DFT results

Q: What does GFN1-xTB (tight binding) give for Al4P2AsSb [Pmm2] (+1% uniaxial deformation along [010])?
A: The volume is 22.3 Å³/atom.

Task: estimate the LDA (VWN) result for Pb2Hg2SSe3 [Pm].
Answer: calculated smallest direct gap 0.401 eV

Task: estimate the DFT (PBEsol) result for Nb3VO8 [C2/m].
Answer: density 5.621 g/cm³, mean distance to the nearest neighbour 2.000 Å, lattice constant a 9.588 Å, lattice constant b 5.885 Å, lattice constant c 4.793 Å and β of the conventional cell 90.62 °

Q: What does bond-order (force field) give for CdZnTe2 [R3m] (+2% uniaxial deformation along [11-20])?
A: The energy relative to the unstrained cell is 1.917 meV/atom and the uniaxial stress, positive in tension is 0.981 GPa.

Task: estimate the PBE+D3(BJ) result for PbSiCl6 [P312] (sheared by +0.75% between the [11-20] and [0001] axes).
Answer: energy relative to the unstrained cell 0.002 meV/atom and shear stress 0.002 GPa

Task: estimate the r2SCAN+D3(BJ)-ATM+SOC result for InB5N6 [P3m1].
Answer: formation energy -0.64 eV/atom

Q: What does MS2 give for half-Heusler LiMgAs (+0.75% uniaxial deformation along [001])?
A: The calculated band gap is 1.63 eV.

Q: What does r2SCAN meta-GGA give for Sb2Se3 [P61] (remark: doubtful: it includes the strain energy of another functional's geometry)?
A: The formation energy is -0.17 eV/atom.
In experiments on Sb2Se3 (phase not stated), the formation enthalpy is -133 kJ/mol (298.15 K, derived from enthalpy of mixing at 935 K, liquid mixing calorimetry).

Q: What does DFT (PBEsol) give for ScGa2AlO6 [R3] (-1% biaxial strain in the (0001) plane)?
A: The strain normal to the (0001) plane is 0.788 %.

Task: estimate the PET-OMat-S (machine-learned potential) result for SnF2 [P41212] (+0.8% uniaxial deformation along [100]).
Answer: lowest optical phonon at the zone centre (negative if imaginary) 33.16 cm⁻¹

Q: What does DFT (PBEsol) give for Ru2NiAl [Fm-3m]?
A: The volume is 12.6 Å³/atom.

Q: What does PBE+D3(BJ) give for InB2N3 [P-6m2]?
A: The density is 4.243 g/cm³, the mean distance to the nearest neighbour is 1.793 Å, the lattice constant a is 2.600 Å, the lattice constant c is 23.85 Å and the mean distance from the In site to its 3 nearest neighbours is 2.375 Å.